Relaxed structures from a DFT study of a Si vacancy near the interface of Al2O3 on Si(001)

They can include metastable forms and reference structures, such as a clean host or a free molecule. Learned potentials proposed many of the starting structures, and made any amorphous part.

A periodic cell (Al54H4O93Si103, charge -2), relaxed in r2SCAN:
254
Lattice="10.8885 0 0 0 10.8885 0 0.0498 0.3116 31.9149" pbc="T T T"
O 1.47 4.234 0.001
O 4.05 7.071 0.079
Si 8.368 2.563 0.537
Si 0.256 5.277 0.523
Si 5.121 5.905 0.536
Si 6.026 10.413 0.489
Si 7.748 8.738 0.61
Si 10.693 0.426 0.672
Si 2.578 3.169 0.664
Si 3.067 8.231 0.715
Si 6.892 1.306 1.832
Si 1.407 6.93 1.797
Si 6.831 6.944 1.82
Si 9.513 9.662 1.847
Si 1.452 1.519 1.921
Si 9.585 4.131 1.857
Si 4.121 4.305 1.96
Si 4.344 9.646 1.993
Si 5.521 2.795 3.127
Si 8.224 5.552 3.137
Si 0.044 8.272 3.146
Si 2.857 0.119 3.201
Si 8.232 0.087 3.32
Si 0.029 2.809 3.29
Si 2.726 5.614 3.292
Si 5.57 8.225 3.358
Si 6.875 4.166 4.511
Si 9.579 6.907 4.541
Si 1.437 9.626 4.518
Si 4.169 1.489 4.577
Si 1.403 4.192 4.62
Si 4.134 6.904 4.649
Si 9.597 1.444 4.651
Si 6.913 9.593 4.687
Si 0.093 0.066 5.937
Si 5.504 0.097 5.949
Si 2.789 2.813 5.946
Si 8.217 2.825 5.936
Si 5.511 5.499 5.922
Si 0.035 5.552 5.943
Si 2.767 8.277 5.942
Si 8.267 8.22 5.994
Si 1.44 1.426 7.306
Si 6.885 1.44 7.3
Si 4.163 4.153 7.296
Si 9.584 4.167 7.303
Si 6.873 6.848 7.31
Si 1.425 6.891 7.299
Si 4.143 9.615 7.293
Si 9.638 9.597 7.312
Si 5.52 2.796 8.647
Si 2.798 5.514 8.645
Si 5.499 8.227 8.648
Si 8.252 10.953 8.65
Si 0.045 2.775 8.651
Si 8.233 5.503 8.679
Si 0.089 8.239 8.669
Si 2.795 10.948 8.664
Si 4.172 1.424 9.985
Si 1.422 4.142 9.989
Si 6.881 4.125 10.029
Si 4.16 6.852 10.033
Si 9.6 6.892 10.007
Si 1.444 9.577 10.042
Si 6.89 9.578 10.004
Si 9.582 1.417 10.053
Si 2.788 2.755 11.316
Si 0.06 5.517 11.336
Si 5.553 10.976 11.334
Si 8.196 2.756 11.427
Si 5.546 5.492 11.38
Si 2.789 8.197 11.399
Si 8.239 8.213 11.391
Si 0.06 10.911 11.39
Si 4.217 9.591 12.64
Si 1.468 1.376 12.69
Si 4.197 4.056 12.654
Si 9.579 4.183 12.696
Si 6.85 1.387 12.83
Si 1.396 6.82 12.759
Si 6.927 6.823 12.782
Si 9.566 9.582 12.78
Si 0.07 2.801 13.946
Si 2.842 5.389 13.978
Si 5.638 8.332 14.02
Si 2.897 10.936 14.02
Si 10.881 8.164 14.138
Si 5.376 2.675 14.17
Si 8.268 5.446 14.219
Si 8.174 10.875 14.219
Si 4.164 6.932 15.145
Si 9.695 1.417 15.348
Si 1.511 9.526 15.287
Si 1.508 4.009 15.364
Si 6.788 4.042 15.49
Si 4.239 1.148 15.612
Si 6.677 9.698 15.645
Si 9.584 6.84 15.688
Si 0.584 0.408 16.401
Si 5.669 5.821 16.459
Si 2.284 2.08 16.562
O 9.119 2.31 16.609
Si 2.715 8.027 16.576
Si 0.55 5.675 16.703
Si 7.929 8.133 16.955
O 1.613 6.888 17.112
Si 7.687 2.755 17.275
O 6.792 6.824 17.374
O 6.87 1.432 17.749
H 4.928 5.375 17.683
O 3.566 8.603 17.8
H 0.097 11.051 17.8
O 0.454 4.966 18.193
O 2.215 2.27 18.26
O 8.456 8.775 18.383
O 7.961 3.63 18.582
Al 6.292 6.275 19.106
Al 1.134 3.568 19.242
Al 1.754 0.827 19.366
Al 6.935 1.033 19.435
O 1.705 9.99 19.365
Al 3.651 8.322 19.491
O 2.562 4.657 19.575
O 5.371 7.673 19.57
Al 1.115 6.035 19.667
O 0.392 1.977 19.79
O 5.547 4.83 19.794
O 7.848 5.874 19.807
O 8.611 0.558 19.908
Al 8.838 9.665 19.853
O 2.2 7.431 20.002
O 10.641 7.25 20.061
O 6.091 10.486 20.069
Al 7.335 3.984 20.216
Al 0.933 8.761 20.385
O 6.455 2.35 20.463
Al 3.999 4.551 20.545
O 3.092 1.015 20.567
O 0.333 4.668 20.559
Al 9.012 6.834 20.647
Al 9.791 1.678 20.718
O 10.319 9.722 20.77
Al 4.542 10.9 20.859
O 8.023 8.457 21.045
O 4.141 9.208 20.986
O 8.987 3.232 21.15
Al 5.971 8.557 21.058
O 4.187 3.187 21.655
O 6.13 6.885 21.901
O 3.445 5.619 21.97
Al 2.975 1.955 22.092
O 6.883 4.192 22.089
Al 10.362 4.64 22.06
O 1.415 9.2 22.148
O 10.516 1.006 22.193
Al 5.828 2.597 22.189
O 9.027 5.878 22.161
O 5.082 0.844 22.317
O 1.641 3.17 22.34
Al 10.731 10.084 22.556
Al 4.677 6.561 22.773
O 6.245 9.327 22.773
Al 8.334 3.252 22.947
Al 2.186 4.753 22.903
Al 8.156 8.621 22.931
O 7.359 1.8 23.007
O 0.717 5.729 22.981
Al 7.197 5.747 23.076
O 9.964 8.388 23.128
Al 6.682 11.07 23.162
O 2.141 0.97 23.291
Al 0.523 2.08 23.384
O 10.112 3.379 23.355
O 4.01 7.994 23.442
O 8.365 10.348 23.424
Al 2.456 8.793 23.459
Al 10.89 7.081 23.927
O 5.495 5.643 24.009
O 7.681 7.287 24.002
O 5.258 2.814 24.058
O 7.979 4.485 24.271
O 10.922 10.655 24.344
O 2.962 4.245 24.406
Al 4.965 9.257 24.384
O 1.449 7.891 24.608
Al 4.717 4.31 24.732
O 3.166 9.852 24.741
O 5.752 10.882 24.719
Al 9.269 10.508 24.944
Al 1.954 0.466 25.03
Al 4.966 1.482 25.147
O 0.954 2.178 25.208
O 10.257 6.221 25.341
Al 8.869 5.143 25.59
O 3.317 1.626 25.68
Al 7.42 7.757 25.697
O 5.726 8.348 25.719
Al 2.269 3.225 25.817
O 8.605 9.097 25.809
O 8.629 0.694 26.222
Al 1.972 8.493 26.235
O 4.463 4.412 26.507
O 1.829 4.967 26.536
O 7.728 6.165 26.473
O 1.416 10.261 26.507
O 5.819 2.062 26.6
O 9.859 4.277 26.806
O 3.45 7.494 26.795
Al 0.27 5.786 26.911
Al 7.338 1.416 27.143
Al 3.353 5.756 27.084
O 0.775 7.558 27.205
Al 5.176 8.153 27.467
Al 8.233 9.789 27.456
O 2.708 2.946 27.748
Al 4.694 2.928 27.705
O 7.25 8.336 27.764
Al 0.41 10.877 27.824
Al 9.664 3.006 27.976
O 9.931 9.758 28.07
O 7.947 2.695 28.151
Al 7.61 6.628 28.21
O 7.037 10.947 28.209
O 10.621 1.554 28.339
O 5.645 6.584 28.292
O 4.666 9.478 28.407
Al 10.646 8.15 28.535
O 9.43 6.92 28.571
O 0.507 5.258 28.68
O 4.411 1.407 28.797
Al 1.89 4.227 28.919
O 3.298 5.32 28.868
Al 2.684 1.584 28.96
O 5.592 3.82 28.962
O 1.817 10.966 28.971
Al 5.442 10.811 29.131
O 7.953 5.249 29.307
Al 4.989 5.434 29.435
Al 7.276 3.66 29.531
Al 9.806 5.424 29.629
O 9.894 3.538 29.668
O 1.621 2.716 29.908
O 0.627 8.576 29.906
Al 10.827 2.093 30.193
Al 1.436 9.953 30.406
O 5.719 10.945 30.839
O 0.392 0.423 31.015
O 5.553 5.544 31.037
O 7.537 3.146 31.137
H 8.2 8.671 31.133
O 10.309 6.017 31.171
H 3.443 2.874 31.486
O 2.663 9.618 31.514
O 9.79 1.979 31.845

A periodic cell (Al54H4O93Si103), relaxed in r2SCAN:
254
Lattice="10.8885 0 0 0 10.8885 0 0.0498 0.3116 31.9149" pbc="T T T"
O 4.059 7.064 0.084
Si 8.373 2.56 0.537
Si 0.262 5.276 0.51
Si 5.133 5.898 0.531
Si 6.028 10.407 0.484
Si 2.588 3.169 0.648
Si 7.756 8.733 0.6
Si 10.704 0.414 0.667
Si 3.073 8.225 0.704
Si 6.894 1.301 1.83
Si 1.415 6.927 1.787
Si 6.843 6.942 1.812
Si 9.517 9.653 1.848
Si 1.465 1.518 1.91
Si 9.598 4.129 1.851
Si 4.131 4.3 1.953
Si 4.348 9.639 1.985
Si 5.54 2.797 3.124
Si 8.238 5.551 3.131
Si 0.061 8.274 3.141
Si 2.869 0.117 3.194
Si 8.24 0.089 3.32
Si 0.045 2.81 3.285
Si 2.737 5.613 3.282
Si 5.581 8.224 3.347
Si 6.896 4.166 4.506
Si 9.596 6.907 4.527
Si 1.456 9.624 4.509
Si 9.615 1.444 4.642
Si 4.19 1.483 4.562
Si 1.422 4.191 4.608
Si 4.149 6.902 4.636
Si 6.922 9.59 4.674
Si 0.116 0.065 5.925
Si 5.526 0.098 5.946
Si 2.812 2.815 5.927
Si 8.239 2.83 5.929
Si 5.533 5.502 5.911
Si 0.058 5.553 5.928
Si 2.789 8.279 5.933
Si 8.285 8.227 5.975
Si 1.467 1.428 7.287
Si 6.903 1.45 7.295
Si 4.185 4.155 7.28
Si 9.607 4.175 7.293
Si 1.448 6.894 7.286
Si 6.894 6.857 7.293
Si 4.16 9.611 7.297
Si 9.657 9.599 7.295
Si 0.087 2.787 8.63
Si 5.546 2.81 8.639
Si 2.822 5.512 8.626
Si 5.527 8.227 8.643
Si 8.283 10.962 8.634
Si 8.256 5.517 8.661
Si 0.102 8.241 8.651
Si 2.811 10.952 8.662
Si 4.202 1.427 9.969
Si 9.627 1.43 10.023
Si 1.459 4.142 9.979
Si 6.914 4.15 10.015
Si 4.188 6.836 10.014
Si 9.629 6.888 9.997
Si 1.447 9.578 10.022
Si 6.924 9.585 9.981
Si 2.828 2.759 11.31
Si 0.093 5.51 11.327
Si 2.799 8.181 11.345
Si 5.599 10.992 11.312
Si 8.265 2.799 11.384
Si 5.577 5.492 11.398
Si 8.26 8.214 11.37
Si 0.078 10.927 11.387
Si 4.228 9.577 12.551
Si 1.49 1.401 12.682
Si 4.225 4.044 12.679
Si 9.617 4.202 12.716
Si 1.437 6.811 12.732
Si 6.921 1.444 12.762
Si 6.961 6.842 12.787
Si 9.572 9.579 12.762
Si 2.925 10.888 13.948
Si 0.112 2.808 13.971
Si 2.88 5.397 13.985
Si 5.58 8.333 13.982
Si 10.903 8.159 14.081
Si 5.505 2.712 14.173
Si 8.292 5.465 14.23
Si 8.215 10.952 14.172
Si 4.223 6.883 15.185
Si 1.548 9.486 15.222
Si 9.758 1.408 15.38
Si 1.596 3.98 15.365
Si 4.417 1.019 15.478
Si 6.586 9.843 15.515
Si 6.834 4.1 15.567
Si 9.588 6.916 15.638
Si 0.677 0.364 16.368
Si 2.736 8.001 16.536
Si 2.422 1.99 16.591
Si 5.735 5.884 16.608
O 9.154 2.245 16.655
Si 0.559 5.673 16.696
Si 7.849 8.251 16.955
O 1.622 6.881 17.086
Si 7.721 2.726 17.298
O 6.829 6.98 17.259
O 6.841 1.415 17.735
O 3.537 8.67 17.743
H 4.956 5.391 17.765
H 0.267 11.006 17.798
O 0.429 4.964 18.179
O 2.208 2.211 18.253
O 8.442 8.901 18.332
O 8.026 3.52 18.648
Al 1.045 3.544 19.246
Al 1.711 0.783 19.371
Al 6.91 1.04 19.438
O 1.81 9.922 19.409
O 5.296 7.801 19.54
Al 3.508 8.474 19.457
O 2.472 4.597 19.608
Al 1.08 6.008 19.687
O 0.34 1.937 19.759
O 8.562 0.54 19.94
O 5.429 4.785 19.904
O 7.8 5.816 19.878
Al 6.137 6.344 19.923
Al 8.846 9.658 19.852
O 2.173 7.409 19.989
O 10.612 7.236 20.073
O 6.012 10.516 20.072
Al 7.363 3.921 20.242
Al 0.914 8.723 20.414
O 6.402 2.34 20.476
O 0.227 4.651 20.543
O 3.008 1.071 20.588
Al 3.88 4.488 20.6
Al 9.757 1.651 20.731
Al 9.009 6.786 20.68
O 10.341 9.745 20.735
Al 4.462 10.99 20.877
O 8.023 8.436 21.01
Al 5.864 8.781 20.978
O 4.05 9.304 20.988
O 8.962 3.195 21.191
O 4.12 3.166 21.733
O 6.04 6.852 21.719
O 3.373 5.612 21.987
Al 2.872 1.976 22.129
O 6.871 4.172 22.108
Al 10.345 4.591 22.097
O 10.495 0.992 22.194
Al 5.788 2.591 22.224
O 9.002 5.842 22.204
O 1.381 9.176 22.161
O 5.058 0.846 22.34
O 1.549 3.184 22.375
Al 10.706 10.076 22.564
Al 4.635 6.562 22.733
O 6.227 9.32 22.715
Al 8.118 8.616 22.896
O 7.329 1.779 23.017
Al 8.309 3.213 22.987
Al 2.141 4.749 22.959
O 0.675 5.717 22.989
Al 7.209 5.683 23.128
O 9.928 8.371 23.107
Al 6.654 11.054 23.164
O 2.091 0.962 23.316
Al 0.464 2.038 23.445
O 10.068 3.346 23.41
O 4.004 8.002 23.412
O 8.332 10.33 23.413
Al 2.435 8.782 23.464
O 5.475 5.64 23.947
Al 10.857 7.076 23.937
O 7.595 7.283 23.952
O 5.267 2.822 24.083
O 7.946 4.452 24.312
O 10.875 10.663 24.34
O 2.953 4.224 24.422
Al 4.92 9.253 24.409
O 1.428 7.878 24.609
Al 4.711 4.319 24.739
O 3.148 9.843 24.737
O 5.731 10.862 24.716
Al 9.229 10.488 24.942
Al 1.957 0.461 25.061
Al 4.967 1.478 25.158
O 0.941 2.16 25.251
O 10.229 6.208 25.346
Al 8.857 5.117 25.619
O 3.315 1.615 25.682
Al 7.387 7.741 25.68
O 5.695 8.329 25.713
Al 2.259 3.215 25.846
O 8.579 9.067 25.79
O 8.594 0.662 26.225
Al 1.948 8.473 26.248
O 4.46 4.419 26.511
O 1.817 4.963 26.539
O 7.702 6.155 26.459
O 1.399 10.245 26.502
O 5.812 2.052 26.61
O 9.851 4.264 26.823
O 3.431 7.487 26.797
Al 0.257 5.775 26.922
Al 3.339 5.751 27.098
Al 7.325 1.402 27.164
O 0.753 7.544 27.208
Al 8.212 9.775 27.444
Al 5.165 8.145 27.476
Al 4.687 2.921 27.714
O 7.224 8.323 27.749
O 2.702 2.942 27.753
Al 0.391 10.865 27.821
Al 9.654 2.995 27.995
O 9.912 9.744 28.054
O 7.938 2.682 28.165
Al 7.592 6.617 28.204
O 7.023 10.929 28.218
O 10.606 1.54 28.348
O 5.63 6.572 28.293
O 4.646 9.469 28.411
Al 10.623 8.141 28.536
O 9.411 6.907 28.564
O 0.496 5.247 28.688
O 4.402 1.398 28.801
Al 1.88 4.22 28.939
O 3.287 5.311 28.88
Al 2.675 1.571 28.959
O 5.581 3.81 28.971
O 1.804 10.955 28.961
Al 5.428 10.8 29.133
O 7.943 5.236 29.301
Al 4.98 5.425 29.439
Al 7.262 3.652 29.539
Al 9.792 5.416 29.631
O 9.888 3.527 29.686
O 1.616 2.701 29.915
O 0.608 8.569 29.904
Al 10.823 2.078 30.193
Al 1.434 9.938 30.394
O 5.714 10.94 30.841
O 0.392 0.41 31.017
O 5.563 5.536 31.036
O 7.534 3.145 31.148
H 8.216 8.671 31.124
O 10.301 6.016 31.171
H 3.458 2.874 31.475
O 2.66 9.61 31.508
O 9.789 1.963 31.865
O 1.531 4.55 31.906

A periodic cell (Al54H4O93Si103, charge -1, net moment 1 μB), relaxed in r2SCAN:
254
Lattice="10.8885 0 0 0 10.8885 0 0.0498 0.3116 31.9149" pbc="T T T"
O 1.46 4.224 0.023
O 4.04 7.066 0.091
Si 8.364 2.562 0.532
Si 0.248 5.272 0.523
Si 5.115 5.899 0.53
Si 6.019 10.406 0.486
Si 7.743 8.729 0.607
Si 10.694 0.422 0.66
Si 2.573 3.158 0.664
Si 3.058 8.229 0.716
Si 6.884 1.302 1.829
Si 1.4 6.926 1.797
Si 6.824 6.939 1.817
Si 9.507 9.656 1.845
Si 1.448 1.512 1.924
Si 9.578 4.129 1.859
Si 4.119 4.298 1.957
Si 4.338 9.64 1.994
Si 5.525 2.795 3.129
Si 8.217 5.548 3.141
Si 0.043 8.274 3.148
Si 2.852 0.112 3.205
Si 8.226 0.086 3.321
Si 0.025 2.807 3.293
Si 2.723 5.609 3.29
Si 5.566 8.221 3.355
Si 6.875 4.162 4.516
Si 9.575 6.906 4.536
Si 1.437 9.621 4.521
Si 9.595 1.441 4.65
Si 4.171 1.484 4.57
Si 1.403 4.189 4.616
Si 4.131 6.899 4.644
Si 6.909 9.586 4.681
Si 0.095 0.063 5.936
Si 5.507 0.093 5.948
Si 2.789 2.812 5.94
Si 8.217 2.825 5.938
Si 0.038 5.549 5.937
Si 5.512 5.498 5.922
Si 2.769 8.274 5.943
Si 8.265 8.221 5.99
Si 1.441 1.425 7.303
Si 6.88 1.442 7.3
Si 4.16 4.154 7.294
Si 9.583 4.171 7.302
Si 6.871 6.849 7.309
Si 1.426 6.89 7.295
Si 4.143 9.61 7.302
Si 9.637 9.597 7.31
Si 0.053 2.781 8.648
Si 5.519 2.798 8.644
Si 2.797 5.513 8.642
Si 8.253 10.955 8.646
Si 8.232 5.505 8.678
Si 0.087 8.238 8.665
Si 5.502 8.225 8.654
Si 2.791 10.946 8.67
Si 4.175 1.423 9.981
Si 9.59 1.418 10.042
Si 1.428 4.142 9.988
Si 6.885 4.125 10.027
Si 4.159 6.845 10.032
Si 9.604 6.889 10.005
Si 1.436 9.573 10.039
Si 6.897 9.578 9.999
Si 2.794 2.755 11.314
Si 0.064 5.514 11.335
Si 5.561 10.979 11.328
Si 8.21 2.761 11.418
Si 5.552 5.486 11.387
Si 2.785 8.19 11.39
Si 8.245 8.214 11.387
Si 0.054 10.916 11.39
Si 4.21 9.592 12.617
Si 1.462 1.386 12.684
Si 4.197 4.051 12.665
Si 9.582 4.188 12.7
Si 6.865 1.393 12.815
Si 1.398 6.816 12.758
Si 6.932 6.828 12.777
Si 9.562 9.579 12.786
Si 0.076 2.806 13.95
Si 2.843 5.387 13.981
Si 5.614 8.332 14
Si 2.89 10.924 13.997
Si 10.879 8.16 14.135
Si 5.401 2.678 14.166
Si 8.267 5.45 14.217
Si 8.185 10.892 14.217
Si 4.166 6.928 15.145
Si 1.514 9.519 15.276
Si 9.712 1.419 15.357
Si 1.527 3.997 15.366
Si 6.798 4.046 15.495
Si 4.267 1.113 15.572
Si 6.663 9.702 15.615
Si 9.579 6.845 15.682
Si 0.601 0.399 16.399
Si 5.668 5.817 16.466
Si 2.322 2.057 16.576
O 9.132 2.312 16.612
Si 2.714 8.021 16.572
Si 0.548 5.664 16.707
Si 7.91 8.142 16.968
O 1.607 6.885 17.093
Si 7.698 2.753 17.278
O 6.786 6.827 17.378
O 6.875 1.428 17.739
H 4.914 5.365 17.676
O 3.567 8.602 17.789
H 0.123 11.037 17.798
O 0.458 4.96 18.194
O 2.227 2.257 18.26
O 8.446 8.791 18.378
O 7.966 3.63 18.58
Al 6.296 6.285 19.13
Al 1.136 3.565 19.254
Al 1.759 0.819 19.381
Al 6.936 1.035 19.434
O 1.722 9.981 19.362
Al 3.647 8.335 19.488
O 2.564 4.652 19.573
O 5.372 7.686 19.562
Al 1.119 6.031 19.677
O 0.395 1.972 19.784
O 5.548 4.834 19.788
O 7.857 5.875 19.805
O 8.612 0.56 19.903
Al 8.838 9.669 19.859
O 2.204 7.428 19.993
O 10.645 7.247 20.06
O 6.089 10.49 20.061
Al 7.343 3.984 20.218
Al 0.937 8.757 20.385
O 6.456 2.354 20.456
Al 4.001 4.551 20.547
O 3.096 1.017 20.57
O 0.334 4.662 20.561
Al 9.793 1.677 20.719
Al 9.018 6.834 20.655
O 10.326 9.725 20.76
Al 4.546 10.902 20.862
O 8.028 8.457 21.041
O 4.141 9.212 20.985
O 8.989 3.23 21.146
Al 5.968 8.56 21.06
O 4.191 3.188 21.654
O 6.13 6.883 21.889
O 3.445 5.62 21.968
Al 2.982 1.955 22.098
O 6.887 4.193 22.085
Al 10.367 4.639 22.065
O 1.417 9.195 22.144
O 10.52 1.003 22.189
Al 5.832 2.598 22.188
O 9.03 5.875 22.163
O 5.084 0.847 22.317
O 1.647 3.171 22.343
Al 10.736 10.083 22.554
Al 4.679 6.561 22.769
O 6.25 9.328 22.767
Al 8.338 3.251 22.946
Al 2.189 4.754 22.907
Al 8.158 8.623 22.93
O 7.362 1.8 23.002
O 0.72 5.729 22.978
Al 7.198 5.745 23.076
O 9.965 8.386 23.12
Al 6.687 11.07 23.163
O 2.142 0.966 23.287
Al 0.527 2.076 23.383
O 10.115 3.376 23.353
O 4.015 7.995 23.437
O 8.369 10.348 23.425
Al 2.459 8.79 23.457
Al 10.891 7.081 23.925
O 5.498 5.643 24.004
O 7.68 7.287 23.998
O 5.262 2.816 24.055
O 7.98 4.484 24.27
O 0.038 10.652 24.341
O 2.964 4.252 24.413
Al 4.965 9.256 24.384
O 1.451 7.889 24.607
Al 4.724 4.311 24.732
O 3.168 9.849 24.738
O 5.757 10.88 24.717
Al 9.274 10.502 24.944
Al 1.958 0.461 25.025
Al 4.971 1.481 25.142
O 0.956 2.174 25.207
O 10.262 6.217 25.338
Al 8.87 5.142 25.589
O 3.321 1.622 25.669
Al 7.423 7.756 25.694
O 5.729 8.348 25.717
Al 2.275 3.215 25.813
O 8.613 9.09 25.808
O 8.633 0.684 26.227
Al 1.974 8.491 26.234
O 4.473 4.413 26.507
O 7.732 6.166 26.472
O 1.419 10.259 26.505
O 5.822 2.058 26.597
O 1.832 4.953 26.562
O 9.859 4.278 26.806
O 3.453 7.494 26.791
Al 0.269 5.787 26.91
Al 7.34 1.411 27.143
Al 3.365 5.757 27.079
O 0.776 7.556 27.205
Al 5.181 8.155 27.465
Al 8.238 9.789 27.453
O 2.721 2.933 27.736
Al 4.701 2.925 27.701
O 7.249 8.338 27.762
Al 0.411 10.88 27.815
Al 9.663 3.007 27.975
O 9.936 9.76 28.073
O 7.948 2.691 28.151
Al 7.611 6.63 28.208
O 7.04 10.945 28.213
O 10.626 1.559 28.336
O 5.648 6.583 28.29
O 4.664 9.473 28.412
Al 10.649 8.15 28.536
O 9.426 6.926 28.58
O 0.499 5.258 28.682
O 4.418 1.405 28.801
Al 1.891 4.227 28.87
O 3.302 5.317 28.861
Al 2.691 1.583 28.955
O 5.595 3.816 28.963
O 1.817 10.967 28.969
Al 5.445 10.808 29.126
O 7.953 5.248 29.307
Al 4.991 5.43 29.427
Al 7.279 3.658 29.526
Al 9.803 5.425 29.628
O 9.887 3.534 29.674
O 1.627 2.727 29.894
O 0.628 8.57 29.913
Al 10.838 2.098 30.179
Al 1.438 9.95 30.396
O 5.717 10.938 30.84
O 0.393 0.427 31.012
O 5.548 5.543 31.034
O 7.53 3.148 31.141
H 8.199 8.665 31.132
O 10.299 6.012 31.178
H 3.437 2.854 31.492
O 2.647 9.625 31.53
O 9.785 1.974 31.862
